We ran DFT (r2SCAN) on TaIrSi in Pnma and found that its calculated E$_{gap}$ is 0.00 eV.
We ran DFT (r2SCAN) on Eu$_5$Nb$_4$SbO$_{20}$ in I4$_1$/a and found that its volume is 12.9 Å³ per atom.
We ran HSEsol on Ag4PbSnTe4 in P4mm and found that its E$_{hull}$ (compound itself excluded from the hull) is 21 meV per atom.
We ran r2SCAN+U on Ni$_4$PdO$_5$ in R-3m and found that its E$_f$ is -1.01 eV per atom.
When CuAl$_2$Se$_3$Br in Cm is calculated with r2SCAN+rVV10, the magnetization M is 0.00 μB/atom.
We ran r2SCAN+rVV10 on RbCrI3 in P-1 and found that its E$_{hull}$ (compound itself excluded from the hull) is 29 meV per atom.
We ran r2SCAN+U on Li$_3$TiV$_3$O$_8$ in R-3m (remark: the magnetic order is undecided) and found that its largest site-resolved magnetic moment is 1.50 Bohr magnetons, its volume magnetization μ$_{0M}$ is 0.16 T and its energy of the lowest non-ferromagnetic order relative to the ferromagnetic state is -26 meV per magnetic atom.
When KCaBi in P4/nmm is calculated with G₀W₀@r2SCAN, the calculated minimum direct gap minus fundamental gap from G0W0, excluding exciton binding is 0.12 eV.